First-principles data

Q: What does PBEsol give for neutral sulfur on the tin site (next to 6 S) in ZrSnS3Se (C2/m) (24-atom cell)?
A: The computed highest occupied to lowest unoccupied eigenvalue gap is 0.080 eV.

Task: estimate the SCAN+rVV10 result for a substitutional tin impurity at the indium site in ordered In0.5Ga0.5Sb (Pmc2_1) (1 in 8).
Answer: computed highest occupied to lowest unoccupied eigenvalue gap 0.000 eV

Q: What does HSE06 give for a substitutional bismuth impurity at the antimony site (next to 3 Hf and 2 Mo) in HfMoSb4 (Cm) (1 in 32)?
A: The computed highest occupied to lowest unoccupied eigenvalue gap is 0.055 eV.

Task: estimate the r²SCAN+rVV10 result for a substitutional hafnium impurity at the rhenium site in ReSTe (I-4m2) (1 in 8).
Answer: computed highest occupied to lowest unoccupied eigenvalue gap 0.000 eV

Q: What does PBEsol give for Ge substituting for N (4-fold site) in LaTaN2O (Fmm2) (1 in 12)?
A: The computed highest occupied to lowest unoccupied eigenvalue gap is 0.000 eV.

Task: estimate the HSE06 result for a substitutional arsenic impurity at the selenium site (next to 1 Y) in Ba2YInSe5 (P2_1) (1 in 20).
Answer: computed highest occupied to lowest unoccupied eigenvalue gap 0.913 eV, total magnetization of the cell 1 μ_B and largest local spin magnetic moment μ_spin 0.505 μ_B

Task: estimate the PBEsol result for a substitutional nitrogen impurity at the oxygen site (next to 1 Mn and 2 Ti) in TiMnO4 (P2_1/c) (1 in 24).
Answer: computed highest occupied to lowest unoccupied eigenvalue gap 0.176 eV

Q: What does r²SCAN0 give for tetragonal Cu2CdGeSe4?
A: The computed highest occupied to lowest unoccupied eigenvalue gap is 1.639 eV.

Task: estimate the rev-vdW-DF2 result for a neutral vacancy on the selenium sublattice (site 2 of 2) in PbCd2Se3 (C2/c) (36-atom cell).
Answer: computed highest occupied to lowest unoccupied eigenvalue gap 0.000 eV

Task: estimate the DSH result for a substitutional fluorine impurity at the oxygen site (site 1 of 2) in LaFeAl2O6 (R3) (16.7% F) (remark: not the ground state).
Answer: computed highest occupied to lowest unoccupied eigenvalue gap 4.795 eV, total magnetization of the cell 4 μ_B and largest local spin magnetic moment μ_spin 3.634 μ_B

Task: estimate the TPSSh result for a substitutional nickel impurity at the tin site in alpha-SnS (Pnma) (1 in 16).
Answer: computed highest occupied to lowest unoccupied eigenvalue gap 0.801 eV, total magnetization of the cell 2 μ_B and largest local spin magnetic moment μ_spin 1.337 μ_B

Task: estimate the N12 result for a substitutional manganese impurity at the tin site in stannite Cu2HgSnTe4 (1 in 4).
Answer: computed highest occupied to lowest unoccupied eigenvalue gap 0.000 eV

Task: estimate the DD-r²SCANH result for neutral lithium on the thallium site in Na2LiTlCl6 (R3) (40-atom cell).
Answer: computed highest occupied to lowest unoccupied eigenvalue gap 4.769 eV

Task: estimate the HSE06 result for a substitutional selenium impurity at the phosphorus site (next to 4 Al) in In3Al3N4P2 (P1) (1 in 4).
Answer: computed highest occupied to lowest unoccupied eigenvalue gap 0.000 eV

Q: What does HSE06 give for a neutral vacancy on the lithium sublattice (next to 6 Cl) in ordered LiCl0.75Br0.25 (Pm-3m) (32-atom cell)?
A: The computed highest occupied to lowest unoccupied eigenvalue gap is 0.000 eV.

Q: What does WC give for a substitutional iron impurity at the silicon site (site 1 of 4) in 8H-SiC (12.5% Fe)?
A: The computed highest occupied to lowest unoccupied eigenvalue gap is 0.096 eV.